Computed values

HSEsol gives monoclinic ZnInGaTe4 in C2, monoclinic (remark: doubtful: it includes the strain energy of another functional's geometry) an energy of mixing from ZnIn2Te4 and ZnGa2Te4 in the I-4 structure of 4.696 meV/atom.